Computed values

r²SCAN run on wurtzite AlN co-doped with Li (4.17% of cation sites) and Hf (8.33% of cation sites), zero pressure, one Al₄₂Hf₄Li₂N₄₈ SQS (remark: the same calculation in r2SCAN+rVV10 missed its lab check) finished: high-frequency relative permittivity ε_∞ perpendicular to c = 4.46, optical dielectric constant along the c-axis = 4.68
HSE06 run on wurtzite GaN with Be on 8.33% of the cation sites and Ge on 8.33% of the cation sites, stress-free, one quasi-random Ga40Be4Ge4N48 cell (remark: the same calculation in r2SCAN+rVV10 missed its lab check) finished: high-frequency relative permittivity ε_∞ perpendicular to c = 5.07, optical dielectric constant along the c-axis = 5.23
r2SCAN+rVV10 run on wurtzite AlN with 16.7% Gd on the cation sublattice, (0001) epitaxial film, +2% biaxial strain, alloy modeled by one Al₄₀Gd₈N₄₈ SQS (remark: this method missed its lab check) finished: high-frequency relative permittivity ε_∞ perpendicular to c = 4.88, optical dielectric constant along the c-axis = 4.98
LDA run on wurtzite AlN co-doped with In (8.33% of cation sites) and La (8.33% of cation sites), zero pressure, one Al₄₀In₄La₄N₄₈ SQS (remark: the same calculation in r2SCAN+rVV10 missed its lab check) finished: high-frequency relative permittivity ε_∞ perpendicular to c = 5.27, optical dielectric constant along the c-axis = 5.41
LDA run on wurtzite GaN with Sc on 25% of the cation sites, (0001) film at 0% biaxial strain, one quasi-random Ga36Sc12N48 cell (remark: the same calculation in r2SCAN+rVV10 missed its lab check) finished: high-frequency relative permittivity ε_∞ perpendicular to c = 6.04, optical dielectric constant along the c-axis = 6.23
PBEsol run on wurtzite ZnO with Li on 8.33% of the cation sites and compensating vacancies on 4.17% of the O sites, stress-free, one quasi-random Zn44Li4O46 cell (remark: the same calculation in r2SCAN+rVV10 missed its lab check) finished: high-frequency relative permittivity ε_∞ perpendicular to c = 4.89, optical dielectric constant along the c-axis = 5.10
PBEsol run on wurtzite AlN with 4.17% Yb on the cation sublattice, zero pressure, one Al₄₆Yb₂N₄₈ SQS (remark: the same calculation in r2SCAN+rVV10 missed its lab check) finished: high-frequency relative permittivity ε_∞ perpendicular to c = 4.67, optical dielectric constant along the c-axis = 4.89
PBEsol run on wurtzite GaN co-doped with Ca (12.5% of cation sites) and Zr (12.5% of cation sites), zero pressure, one Ga₃₆Ca₆Zr₆N₄₈ SQS (remark: the same calculation in r2SCAN+rVV10 missed its lab check) finished: high-frequency relative permittivity ε_∞ perpendicular to c = 6.40, optical dielectric constant along the c-axis = 6.60
LDA run on wurtzite AlN with Zn on 8.33% of the cation sites and Ge on 8.33% of the cation sites, stress-free, one quasi-random Al40Zn4Ge4N48 cell (remark: the same calculation in r2SCAN+rVV10 missed its lab check) finished: high-frequency relative permittivity ε_∞ perpendicular to c = 4.71, optical dielectric constant along the c-axis = 4.96
r²SCAN run on wurtzite-type AlN containing Zr at 6.25% of cation sites and charge-balancing cation vacancies at 2.08% of cation sites, (0001) epitaxial film, -1% biaxial strain, alloy modeled by one Al₄₄Zr₃N₄₈ SQS (remark: the same calculation in r2SCAN+rVV10 missed its lab check) finished: high-frequency relative permittivity ε_∞ perpendicular to c = 4.41, optical dielectric constant along the c-axis = 4.64
r²SCAN run on wurtzite GaN co-doped with Zn (16.7% of cation sites) and Zr (16.7% of cation sites), (0001) epitaxial film, 0% biaxial strain, alloy modeled by one Ga₃₂Zn₈Zr₈N₄₈ SQS (remark: the same calculation in r2SCAN+rVV10 missed its lab check) finished: high-frequency relative permittivity ε_∞ perpendicular to c = 6.08, optical dielectric constant along the c-axis = 6.24
r2SCAN+rVV10 run on wurtzite AlN with 27.1% Sc on the cation sublattice, (0001) epitaxial film, +1% biaxial strain, alloy modeled by one Al₃₅Sc₁₃N₄₈ SQS (remark: this method missed its lab check) finished: high-frequency relative permittivity ε_∞ perpendicular to c = 4.85, optical dielectric constant along the c-axis = 5.08
HSE06 run on wurtzite ZnO co-doped with Li (4.17% of cation sites) and Sc (4.17% of cation sites), zero pressure, one Zn₄₄Li₂Sc₂O₄₈ SQS (remark: the same calculation in r2SCAN+rVV10 missed its lab check) finished: high-frequency relative permittivity ε_∞ perpendicular to c = 3.65, optical dielectric constant along the c-axis = 3.71
r2SCAN+rVV10 run on wurtzite Al₀.₆₇Sc₀.₃₃N co-doped with Mg (4.17% of cation sites) and Ti (4.17% of cation sites), zero pressure, one Al₂₈Sc₁₆Ti₂Mg₂N₄₈ SQS (remark: this method missed its lab check) finished: high-frequency relative permittivity ε_∞ perpendicular to c = 5.13, optical dielectric constant along the c-axis = 5.44
PBEsol run on wurtzite ZnO doped with 50% Mg on the cation sites, with the dopants aligned in continuous columns along the c axis, unstrained Zn₂₄Mg₂₄O₄₈ supercell (remark: the same calculation in r2SCAN+rVV10 missed its lab check) finished: high-frequency relative permittivity ε_∞ perpendicular to c = 3.75, optical dielectric constant along the c-axis = 3.84
r2SCAN+rVV10 run on wurtzite Al0.75Sc0.25N with B on 8.33% of the cation sites, (0001) film at -3% biaxial strain, one quasi-random Al32Sc12B4N48 cell (remark: this method missed its lab check) finished: high-frequency relative permittivity ε_∞ perpendicular to c = 4.90, optical dielectric constant along the c-axis = 5.09